First-principles data

Within HSE06, K2TlInTe4 (I-4) is found to have a theoretical Eg^dir of 1.58 eV, a ρ of 4.44 g/cm3 and an energy above the lowest-energy combination of other phases of 46 meV/atom.
CH3PBr2 (Cm) was studied in r²SCAN+D4, where its V/N equals 20.1 Å³ per atom.
Within r²SCAN+rVV10, La3SbSe3 (C2) is found to have a formation energy per atom of -2.12 eV/atom.
BiGaO3 (Cm) was studied in r2SCAN, where its V/N equals 13.1 Å³ per atom.
BeGa2Te5Zn (P1) (spin-restricted) was studied in r2SCAN, where its theoretical Eg^dir equals 1.80 eV.
Within diffusion Monte Carlo on cohesion (with LDA's fixed nodes), ClF5 (Cmc21) is found to have an E_coh (DMC) of 1.36 eV/atom.
MgAgAs-type ErPdSb was studied in PBE, where its formation energy per atom equals -1.11 eV/atom.
Within r2SCAN, Ac2Ni2Sn (Immm) is found to have a net magnetization of 0.00 Bohr magnetons per atom.
Ca2ReAlP2 (Ibam) was studied in vdW-DF3-opt2, where its formation energy per atom equals -0.57 eV/atom.
Within r2SCAN, Ag2AlF6Na (Fm-3m) is found to have a bulk modulus K of 72 GPa.
TlGaF4 (P4/mbm) was studied in HSEsol, where its V/N equals 14.6 Å³ per atom.
Within r²SCAN+rVV10, Cl2Cu (C2/c) is found to have a ρ of 3.54 g/cm3, an energy above the lowest-energy combination of other phases of 29 meV/atom and a cohesive energy of 3.02 eV/atom. Experimentally, Cl2Cu (C2/m) has a cohesive energy of 2.85 eV per atom (heats of formation). Experimentally, Cl2Cu (phase not stated) has a density of 3.4 g/cm³ (monoclinic).
Within r²SCAN+U+rVV10, Cl7Cs3F2Fe2 (Cm) is found to have a net magnetization of 0.00 Bohr magnetons per atom.
Within r2SCAN, FeKO5S (Cc) is found to have a theoretical energy band gap of 2.06 eV.
Within PBE, AsCuNa2 (Cmcm) is found to have a formation energy per atom of -0.38 eV/atom.
AgBi2ClS3 (P2_1/m) was studied in HSE06, where its theoretical energy band gap equals 1.45 eV.
AsNdS (C2/m) was studied in PBE, where its formation energy per atom equals -1.57 eV/atom.
Within r²SCAN+U+rVV10, MnO4V (C2/m) is found to have a net magnetization of 0.00 Bohr magnetons per atom.
CrO3Ti (R3c) was studied in r²SCAN+rVV10, where its V/N equals 10.2 Å³ per atom.
CuF3 (R-3c) was studied in r²SCAN+rVV10, where its ρ equals 4.67 g/cm3 and its cohesive energy equals 3.40 eV/atom.
FeGeMn (P-3m1) was studied in r²SCAN+rVV10, where its highest magnetic moment on any atom equals 3.67 μB, its net magnetization equals 0.48 T, its absolute value of the spin polarization at EF equals 32 % and its ferromagnetic stabilization energy relative to the lowest competing magnetic order equals -27 meV per magnetic atom.
As4Ba2CdMg3 (C222) was studied in r²SCAN+rVV10, where its net magnetization equals 0.00 Bohr magnetons per atom.
Within r²SCAN+U, Mn2F7 (P-1) is found to have a ρ of 3.50 g/cm3 and an energy above the lowest-energy combination of other phases of 47 meV/atom.
Within HSE06, CaAu2F8 (I4/m) is found to have a theoretical energy band gap of 3.83 eV.